Calculated properties

With RPBE on r²SCAN geometries, we obtain for an extra Cu atom in amorphous Ru80P20 (relaxed from the largest voids, mean over sites) (remark: not checked against measurements; a learned potential made the glass) a formation energy with μ_Cu = E(bulk Cu) of 0.85 eV.
With r²SCAN molecular dynamics, we obtain for the recoil ejection of CuCl from the surface of clean Cu(110) + 1.4 Cl/nm² (kick along the outward normal to the group CuCl as a whole with ligands that it shared with its neighbours, which has 7 Cu-Cu and 1 Cl-Cu bonds to the surface and whose Cu lies 1.83 Å below the highest atom, 0.72 nm² cell at 0 K, one trajectory after a recoil of 4.452 eV) a CuCl restoring force (t = 273.79 fs) of 0.35 eV/Å.